DFT results

When [Sn(C₃H₄N₂)₂(H₂O)₃]2+ in water (roughly square pyramidal, singlet, ligand bound by 2 ring N, protonated at ring N ×2; ligand, in any protonation state: pyrazole) is calculated with ωB97M-V/SMD//B3LYP-D4 with no outer waters, the Sn–N(ring) WBI is 0.43, the smallest Sn–O(water) Wiberg bond index (WBI) is 0.12 and the max Wiberg BO for Sn–aqua bonds is 0.33.